{"formula": "amorphous HfO2 with 6.7×10¹⁴ OH/cm²", "case": "reaction [C5H7O2]* + HfCpCl3 → Cl* + [C5H7O2]Hf(C5H5)Cl2* (HfCpCl3 = trichloro(cyclopentadienyl)hafnium) at a full inhibitor layer of acetylacetone (enol) (bound by Hacac + OH* → C5H7O2* + H2O; 3.3 per nm²), less one molecule per cell,, 1.19 nm² cell", "xc": "r2SCAN+rVV10", "remark": "not checked against measurements; a higher saddle may lie on the way; an unconfirmed saddle; one patch of a glass that a learned potential made", "apparent activation energy relative to the separated reactants [eV]": 0.53, "activation energy from the adsorbed state [eV]": 1.04}
{"formula": "clean Cu(111) surface", "case": "reaction HfCp2Me2 → HfC11H13* + CH3* (HfCp2Me2 = bis(cyclopentadienyl)dimethylhafnium) at a full inhibitor layer of acetic acid (bound by AcOH → C2H3O2* + ½ H2; 6.7 per nm²), less one molecule per cell,, 1.48 nm² cell", "xc": "rev-vdW-DF2//r2SCAN+rVV10", "remark": "not checked against measurements; an unconfirmed saddle; the inhibitors move aside, over an unknown barrier", "apparent activation energy relative to the separated reactants [eV]": 1.48, "activation energy from the adsorbed state [eV]": 1.95, "ΔETS = ETS(with inhibitor) − ETS(without inhibitor), best site on each surface [eV]": 1.42}
{"formula": "clean W(110) surface", "case": "reaction Mo(CO)6 → Mo(CO)5* + CO* at a full inhibitor layer of aniline (bound by aniline → C6H6N* + ½ H2; 2.7 per nm²), 1.48 nm² cell", "xc": "rev-vdW-DF2//r2SCAN+rVV10", "remark": "not checked against measurements; the top may be a constrained point on the way into the layer", "apparent activation energy relative to the separated reactants [eV]": 0.09, "ΔETS = ETS(with inhibitor) − ETS(without inhibitor), best site on each surface [eV]": 4.93}
{"formula": "clean Ru(0001) surface", "case": "reaction Ru(acac)3 → C15H20O6Ru* + H* (by C-H scission; Ru(acac)3 = tris(acetylacetonato)ruthenium) at a full inhibitor layer of butanethiol (bound by BuSH → C4H9S* + ½ H2; 5.7 per nm²), less one molecule per cell,, 1.57 nm² cell", "xc": "r2SCAN+rVV10", "remark": "not checked against measurements", "apparent activation energy relative to the separated reactants [eV]": 0.86, "activation energy from the adsorbed state [eV]": 1.77, "ΔETS = ETS(with inhibitor) − ETS(without inhibitor), best site on each surface [eV]": 4.49}
{"formula": "amorphous SiO2 with 4.1×10¹⁴ OH/cm²", "case": "reaction O-H* + TiI4 → O-TiI3* + HI at a full inhibitor layer of (dimethylamino)trimethylsilane (bound by SiMe3(NMe2) + H* → SiC3H9* + C2H7N; 2.8 per nm²), 1.45 nm² cell", "xc": "rev-vdW-DF2//r2SCAN+rVV10", "remark": "not checked against measurements; one patch of a glass that a learned potential made; the slab has a lower form", "apparent activation energy relative to the separated reactants [eV]": 2.16, "activation energy from the adsorbed state [eV]": 2.58, "ΔETS = ETS(with inhibitor) − ETS(without inhibitor), best site on each surface [eV]": 2.45, "reaction energy to the adsorbed products, relative to the separated reactants [eV]": 1.70, "reaction energy including product desorption, relative to the separated reactants [eV]": 1.59}
{"formula": "pristine (100) surface of TiN", "case": "reaction [C11H19O2]* + Mo(CO)6 → [C11H19O2]Mo(CO)5* + CO at a full inhibitor layer of 2,2,6,6-tetramethyl-3,5-heptanedione (enol) (bound by Hthd → C11H19O2* + ½ H2; 1.7 per nm²), less one molecule per cell,, 1.78 nm² cell", "xc": "optB88-vdW//r2SCAN+rVV10", "remark": "not checked against measurements; a lower path may exist; from a constrained structure, not a true saddle; its electronic state is in doubt", "apparent activation energy relative to the separated reactants [eV]": 2.44, "activation energy from the adsorbed state [eV]": 3.88}